Calculated properties

| Crystal | Symmetry | System | Theory | Remark | Result |
|---|---|---|---|---|---|
| hydroxylated ZrO2(-111) in the monoclinic phase, with 4.5 bridging OH/nm² | - | reaction C6H11O* + H2O → C6H12O + OH* at a full inhibitor layer of 3-hexyne (bound by hexyne + H* → C6H11*; 3.0 per nm²), A = 1.33 nm² per cell | HSE06-D3(BJ)//r2SCAN+rVV10 | r2SCAN+rVV10 missed its lab check on layers' densities and losses; the top comes before the co-reactant splits | transition-state energy relative to the adsorbed state 1.59 eV; transition-state energy relative to the separated reactants 0.40 eV |
| 3-atom nickel cluster on oxygen-covered Ru(0001) (1/4 monolayer, hcp hollows, 2×2) | - | lowest-energy isomer identified, without surface reaction | RPBE | the same calculation in r2SCAN+rVV10 missed its lab check; rests on an intact structure that is metastable against reacting with the surface | Eb/n relative to isolated adatoms (positive = attractive) 0.34 eV; adatom detachment energy (one atom, final state an isolated adatom) 0.89 eV; formation energy per metal atom (reference: bulk metal) 0.76 eV; Eb = (E_slab + n E_atom − E_cluster/slab)/n 3.37 eV |
| amorphous InGaZnO4 cooled from the melt at 3 K/ps | - | O atom (bonded to 2 Ga and 2 Zn; 2.75 Å from the defect) at an O vacancy holding two H (charge 0; as two H on metals; the missing O was bonded to 2 In, 1 Ga and 1 Zn; nearest metals Ga at 1.7 Å, Zn at 2.0 Å, In at 2.2 Å, In at 2.6 Å and Zn at 3.3 Å) | LAK on r2SCAN geometries | such values missed their lab check; a learned potential made the glass | ¹⁷O C_Q 2.64 MHz |
| ZrCl4 adsorbed on dried amorphous SiO2, with strained, exposed Si and 1.4 free OH per nm² | - | coverage 0.69 per nm², intact | r2SCAN+rVV10 | this method missed its lab check; one small patch, and a learned potential made the glass; the surface is metastable, as it has a lower form; at best metastable, as a reacted form is lower in r2SCAN+rVV10 | adsorption energy (negative if bound) -1.08 eV |
| He–Rb pair (neutral atoms, isolated) | - | lowest-energy electronic solution found, head-on encounter, energy as ECM | scalar-relativistic PBE0 | not checked against measurements | classical turning point at 1 eV 1.955 Å; classical turning point at 3 eV 1.636 Å; classical turning point at 10 eV 1.286 Å; classical turning point at 30 eV 0.951 Å; classical turning point at 100 eV 0.641 Å; classical turning point at 300 eV 0.4293 Å |
| AcBbA BcCaB-stacked α-In2Se3 bilayer with the fourfold-coordinated sides facing inward | - | stacking written from the bottom layer up, anion sites capitalized | LDA | not checked against measurements; a layer's own planes slip at some shifts, so it may keep its form only by symmetry | valence band maximum with respect to the top-surface vacuum level -6.479 eV; vacuum-aligned CBM (top-side vacuum reference) -6.006 eV |
| the reaction cyclo[CH(SiH)CHCHCHCH]* → (Cp)* + SiH* on Si-terminated tetragonal MoSi2(112) | - | - | rev-vdW-DF2 | this method missed its lab check; the surface itself rearranges; the saddle has no imaginary mode on a rigid slab | activation energy from the adsorbed reactant 0.68 eV |
| 4H-SiC | P6_3mc, No. 186 | complex formed by Cl replacing C and a Si antisite on the C site, 4H structure, charge state +3, defect point group C1 | r2SCAN | - | average Si–Si bond length over 4 bonds to the defect Si 2.141 Å; net spin magnetic moment 0 Bohr magnetons |
| amorphous Al2O3 with 7.2 OH per nm² | - | MoO2Cl2 adsorbed on a full inhibitor layer of 1,2,4-triazole (bound by triazole + OH* → C2H2N3* + H2O; 2.7 per nm²), 1.11 nm² cell, gas at 10 Pa | transition-state theory on r2SCAN+rVV10 | not checked against measurements; one patch of a glass that a learned potential made; the slab has a lower form; with estimated vibrations | log10(θ) at adsorption-desorption equilibrium for the intact molecule, 400 °C, reactions ignored -4.0 |
| clean Mo(110) | - | C atom (bonded to H, 2 C and Hf; one of 10 alike) of intact adsorbed HfCp2Cl2, areal coverage of 0.89 per square nanometer | r2SCAN ΔSCF on r2SCAN+rVV10 geometries | not checked against measurements; at best metastable, as a reacted form is lower; a charge-transfer final state, so the main line may lie higher | core-level C 1s binding-energy shift (relative to C bonded to H, 2 C and Hf in gaseous HfCp2Cl2, after adding the adsorbate-free surface's work function) -0.76 eV; final-state (screening) part of the C 1s shift (relative to C bonded to H, 2 C and Hf in gaseous HfCp2Cl2, after adding the adsorbate-free surface's work function) -2.05 eV |
| gas-phase reaction Al(CH3CH(CH2)CH3)2(iPr-amd) → AlH(CH3CH(CH2)CH3)(iPr-amd) + CH3C(CH2)CH3 | - | iPr-amd: N,N'-diisopropylacetamidinate | rev-vdW-DF2//PBE0-D3(BJ) | the same calculation in ωB97M-V missed its lab check on main-group barriers | enthalpy of activation at 298 K for a single step 164.7 kJ mol⁻¹ |
| gaseous Ni(OH)2 | - | name: dihydroxonickel | ωB97M-V without VV10//ωB97X-D3(BJ) | not checked against measurements | isotropic static electronic polarizability 5.28 Å^3 |
| bare Cu(111) | - | reaction Hf(NMe2)4 → C8H23HfN4* + H* (by C-H scission; Hf(NMe2)4 = tetrakis(dimethylamido)hafnium) at a full inhibitor layer of benzotriazole (bound by benzotriazole → C6H4N3* + ½ H2; 4.7 per nm²), 1.48 nm² cell, gas at 10 Pa | transition-state theory on rev-vdW-DF2//r2SCAN+rVV10 | not checked against measurements; a surface atom is drawn up, over an unknown barrier; from a constrained structure, not a true saddle; with estimated vibrations | log10 k_fwd (k_fwd in s⁻¹, adsorbed reactant) at 250 °C -25.6 |
| amorphous In-Ga-Zn oxide (In:Ga:Zn = 1:3:2) | - | Ga atom (bonded to 4 O; 3.77 Å from the defect) at an O vacancy holding one H (charge +1; as H on metal; the missing O was bonded to 1 In and 2 Ga; nearest metals Ga at 1.9 Å, Ga at 1.9 Å, In at 2.7 Å, Zn at 3.4 Å and In at 3.5 Å) | r2SCAN | not checked against measurements; a learned potential made the glass; without the cell's charged background, about 0.2 eV higher per unit of positive charge; with the core hole its sign may differ | initial-state chemical shift of the Ga 1s binding energy from its mean in the defect-free film 0.34 eV; initial-state ΔBE(Ga 1s) vs. the same atom without the defect 0.04 eV |
| Si | Fd-3m | interstitial Cu at the 30° Shockley partial, Burgers vector 1/6⟨112⟩, line along ⟨110⟩, glide plane (111), core structure: glide set, with its core atoms paired along the line, one defect per 15.4 Å of line | r2SCAN | - | shortest interatomic distance to Cu at the core in charge state +1 2.33 Å; Löwdin atomic charge of Cu at the dislocation core (defect charge state +1) 0.84 e; separation between the most favourable binding site and the centre of the dislocation core in charge state +1 1.2 Å; ΔV/V (Voronoi) of its most favorable site in the clean core (q = +1) 3.7 % |
| decomposition of adsorbed RhF to Rh and F adatoms on Rh(111) precovered with 23.8 × 10¹⁴ B atoms/cm² | - | in-plane cell area 1.01 nm² | harmonic transition-state theory on optB88-vdW//rev-vdW-DF2 | the same calculation in rev-vdW-DF2 missed its lab check on clean surfaces' barriers; the surface itself rearranges; the layer rearranges into a lower form than its reference; an adsorbed state may be short-lived; the layer has a lower arrangement that the search missed; the saddle has no imaginary mode on a rigid slab; counts from the reactant's rearranged layer | log10 of the backward rate constant in site⁻¹ s⁻¹ at 300 °C and unit coverages -1.6 |
| cleavage of the Si-O bond in the hydrogen silsesquioxane model cluster SiH2(OSiH3)-OSiH3 by aqueous OH⁻ | - | 1 M etchant, 3 more waters treated explicitly, associative channel | r2SCAN-D4/SMD//B3LYP-D4 | this method missed its lab check | free energy of the pre-reaction complex with respect to the isolated reactants at 25 °C 36.5 kJ mol⁻¹; ΔG_TS1 referenced to the separate reactants (Si–O bond making and H transfer, T = 25 °C) 35.6 kJ mol⁻¹; Gibbs free energy of the intermediate (adduct) relative to the separated reactants at 25 °C -1.9 kJ mol⁻¹; free energy of the second transition state (Si–O bond breaking) relative to the isolated reactants at 25 °C 12.3 kJ mol⁻¹; ΔG(separated reactants → product complex) at 25 °C -14.1 kJ mol⁻¹ |
| the gas-phase reaction AsH2Me → AsH + CH4 | - | - | transition-state theory on PBE0-D3(BJ) | not checked against measurements; the products need a change of spin | log10 of the first-order rate coefficient at the high-pressure limit, in s⁻¹, at 200 °C -9.0; log10 of the first-order rate coefficient at the high-pressure limit, in s⁻¹, at 300 °C -5.0; log10 of the first-order rate coefficient at the high-pressure limit, in s⁻¹, at 400 °C -2.3 |
| the gas-phase reaction FeCp2 + HF → FeCpF + CpH | - | - | CCSD(T)//PBE0-D3(BJ) | not checked against measurements; a large T1 diagnostic; the products need a change of spin; the barrier from the reactants' complex may be much higher | ΔH^‡ at 298 K for one step, referenced to isolated reactants 228.1 kJ mol⁻¹ |
| amorphous phase of In-Ga-Zn-O with 1:1:4 cation stoichiometry | - | O atom (neighbours Ga at 1.82 Å (which has 4 O), Zn at 1.96 Å (4 O), Zn at 1.98 Å (4 O)), defect-free, melt-quenched sample 1, broadened by 1 eV, energy scale aligned to the experimental peak of ZnO | r2SCAN with half a core hole | not checked against measurements; a learned potential made the glass | O K-edge absorption intensity at the top of peak 1 of 3 (as a cross section) 1.00 Mb; O K-edge XANES peak height (absolute cross section, 2nd of 3 peaks) 1.29 Mb; peak absorption cross section σ_peak at the oxygen K edge (3rd peak out of 3) 0.54 Mb |
| HfO2 in space group Pca2₁ (No. 29) | - | pinned to the (001) surface mesh of the polar phase at -2% biaxial strain, own lowest-energy film orientation | RPA@r2SCAN on r2SCAN+rVV10 geometries | not checked against measurements | energy above the polar Pca2_1 film -24.8 meV per formula unit |
| amorphous Ga2O3 | - | O vacancy (charge +1; the missing O was bonded to 3 Ga; nearest metals Ga at 1.7 Å, Ga at 2.0 Å, Ga at 2.3 Å, Ga at 3.3 Å and Ga at 3.3 Å) | HSE06 on r2SCAN geometries | not checked against measurements; a learned potential made the glass; this form is never the stable one in HSE06 | In, Ga and H hyperfine-induced ESR width (SD of the full spectrum about its centre) 69.2 mT; standard deviation of the full EPR spectrum due to In, Ga and H hyperfine splittings excluding the largest-contributing nucleus 25.9 mT; normalized participation ratio of the spin density (~180-atom cell) 0.039 |
| monoclinic (P21/c) Hf0.5Zr0.5O2 with La on 3.12% of the cation sites, Sc on 3.12% of the cation sites and compensating vacancies on 1.56% of the O sites | - | stress-free, one quasi-random Hf15Zr15LaScO63 cell | PBEsol | not checked against measurements | energy relative to the polar orthorhombic Pca2_1 phase -41.4 meV per formula unit |
| aqueous Si–N hydrolysis of the Si(NH2)3-N(SiH3)2 cluster model of SiN_x with water as the attacking species | - | associative reaction in pure water with 3 more waters included explicitly | r2SCAN-D4/SMD//B3LYP-D4 | this method missed its lab check; probably overstates the barrier, as another protonated group would leave first; ωB97M-V's Si-N barriers are far below those from measured etch rates | activation free energy at 25 °C (largest rise from the reactants or any earlier minimum, on or off the pathway) 86.3 kJ mol⁻¹; log10 of the reaction rate per bond in 1/s from the Eyring equation for pure water at 25 °C -2.3 |